{"compound": "Mn2CaO4", "space_group": "#57", "method": "r2SCANh", "remark": "in its own antiferromagnetic order", "net magnetic moment [μB per atom]": 0.00}
{"compound": "rhodochrosite (manganese(II) carbonate)", "method": "optB88-vdW", "remark": "in its own antiferromagnetic order", "net magnetic moment [μB per atom]": 0.00}